a-InGaZnO (In:Ga:Zn = 3:2:1), In atom (bonded to 6 O; 3.82 Å from the defect) at an O vacancy (charge +2; the missing O was bonded to 3 In and 1 Zn; nearest metals In at 2.3 Å, In at 2.3 Å, Zn at 2.5 Å, In at 2.5 Å and Ga at 3.4 Å) | r2SCAN meta-GGA (remark: not checked against measurements; a learned potential made the glass; includes a lasting rearrangement of the glass; without the cell's charged background, about 0.2 eV higher per unit of positive charge; with the core hole its sign may differ) | initial-state contribution to the In 1s binding energy shift from the average over In atoms in the defect-free film: -0.23 eV | initial-state In 1s core-level binding energy shift relative to the same atom in the defect-free structure: 0.05 eV
reaction Ti(cyclo[CCHCHCHCH])(CH3)2(Cp)* → Ti(CH3)2(Cp)* + cyclo[CCHCHCHCH]* on Si-terminated TiSi(210) (axes b < c < a) | RPBE//rev-vdW-DF2 (remark: this method puts whole depositions too far uphill; an adsorbate's ring lies on the surface, and has nearly left its metal) | ΔEr (each adsorbed species calculated separately): -0.52 eV
amorphous indium-gallium oxide (1:2 In:Ga), Ga atom (bonded to 4 O; 3.28 Å from the defect) at an O vacancy with two H 3.5 and 4.1 Å away (charge 0; as two H on metals; the missing O was bonded to 1 In and 2 Ga; the metals nearest to the vacant site are Ga at 2.0 Å, In at 2.0 Å, Ga at 2.3 Å, In at 3.0 Å and In at 3.5 Å) | r2SCAN meta-GGA (remark: such values missed their lab check; a learned potential made the glass; the sign means little, as η is near 1) | nuclear quadrupole coupling constant C_Q of ⁷¹Ga: 13.3 MHz | EFG asymmetry parameter η: 1
bixbyite Y2O3, In_i center, in the lowest form on its migration path | HSE06 hybrid DFT (remark: not checked against measurements) | lowest of the three principal elastic dipole components, charge +1, Fermi level pinned to the VBM (positive = lattice dilation): 14.2 eV | intermediate principal component of the defect elastic dipole in charge state +1, Fermi energy at the valence-band maximum, positive for a defect that expands the host: 14.2 eV | largest principal value of the elastic dipole tensor in charge state +1 with the Fermi level at the VBM (positive for lattice expansion): 25.6 eV
aqueous conversion of [Ta(C2O4)2(OH)2(H2O)]⁻ (pentagonal bipyramidal, singlet, ligand bound by 4 carboxyl O) to [Ta(C2O4)2(OH)2]⁻ (octahedral, singlet, ligand bound by 4 carboxyl O), balanced by liquid water; ligand, in any protonation state: oxalate | ωB97M-V/SMD//B3LYP-D4 with no outer waters (remark: not checked against measurements) | ΔG⦵ at 25 °C: -12.0 kJ mol⁻¹
Si substitutional at the S site of freestanding single-layer 1T-ZrS2 | rev-vdW-DF2 (remark: depends on the cell's size; a carrier spreads over the cell; a lower bound, as the guest's own compounds aren't counted; not checked against measurements) | formation energy in charge state 0, Zr-rich conditions, with Si in equilibrium with diamond-structure Si: 1.64 eV | formation energy in charge state 0, S-rich conditions, with Si in equilibrium with diamond-structure Si: 3.99 eV
O atom in an interstitial position near the boundary between monoclinic HfO2(001) and amorphous SiO2, 0.1 Å into the monoclinic HfO2 from interface 1, bonded to 1 O at charge +2, bonded to 2 Si at charge -2 | r2SCAN meta-GGA (remark: one site in one model; shallow levels aren't counted; includes a wider rearrangement of the stack; the defect moves or rebonds away from this site; its depth differs with its charge) | preferred charge state with EF at the top of the valence band of monoclinic HfO2: 2 e | lowest-formation-energy charge state for EF at the conduction band edge of m-HfO2: -2 e
the aqueous oxidation of the Ge-Si bond of Ge(OSiH3)2(SiH3)-SiH3 (a cluster model of SiGe under its native oxide) by H2O2, 3 further explicit waters, etchant at 1 mol/L, multistep oxidation | ωB97M-V/SMD//B3LYP-D4 (remark: this method missed its lab check) | TS1 electronic energy relative to infinitely separated reactants (Si-O bond forming, 2 H transfers): 21.7 kJ mol⁻¹ | electronic energy of the first intermediate relative to the separated reactants (with the bond whole): 17.1 kJ/mol | electronic energy of the second intermediate relative to the separated reactants (with the bond broken and nothing in its place): -9.3 kJ/mol | electronic energy of the third transition state relative to the separated reactants (Ge-O forms, O-O breaks and 2 H transfers): 29.7 kJ/mol
Ru(0001), with a quarter layer of O in hcp hollows (2×2), recoil ejection of O from the surface, kick 50° from the outward normal at a random open azimuth to the O atom, which has 3 O-Ru bonds to the surface and is outermost, 1.01 nm² cell at 0 K, one trajectory after a recoil of 13.49 eV | r²SCAN molecular dynamics | ΔPE at 6.48 fs: 1.48 eV | ΔPE at 14.29 fs: 3.56 eV | ΔPE at 25.42 fs: 4.83 eV | ΔPE at 41.81 fs: 5.61 eV | ΔPE at 60.58 fs: 5.83 eV
cubic ordered Mg0.25Zn0.75Se [No. 215], boron atom occupying a zinc lattice site, ordered compound, μi set to the pure elements | HSE06 hybrid DFT (remark: not checked against measurements) | formation energy for EF in the middle of the band gap: 2.52 eV | most stable charge state with the Fermi level at midgap: 1 e | formation energy at the VBM for charge state +1: 1.20 eV
H-terminated Ge(001)-(2×1) except at the reaction site, reaction Ga(C2H5)2* → GaH(C2H5)* + C2H4(g) (β-hydride elimination; the group's β H atom goes to the Ga atom that bore the alkyl) at the two atoms of one dimer (Ge-Ga(C2H5)2 and Ge-H), 2.56 nm² cell | transition-state theory on HSE06-D3(BJ)//r²SCAN+rVV10 (remark: not checked against measurements; the products lie above the transition state) | log10(k/s⁻¹) at 300 °C: 0.5 | log10(k/s⁻¹) at 400 °C: 2.4 | log10(k/s⁻¹) at 500 °C: 3.7
amorphous gallium-zinc oxide (1:1 Ga:Zn), O atom (of those within 4 Å) whose 1s level changes most at an O vacancy holding one H (charge +1) | LAK on r²SCAN geometries (remark: such values missed their lab check; a learned potential made the glass; some sites include a lasting rearrangement of the glass) | size of the quadrupole coupling C_Q of ¹⁷O, mean over the 4 sites where it's bonded to 3 Ga: 4.78 MHz | mean absolute nuclear quadrupole coupling constant C_Q of oxygen-17 across the 4 sites bonded to 1 gallium and 2 zinc neighbours: 4.67 MHz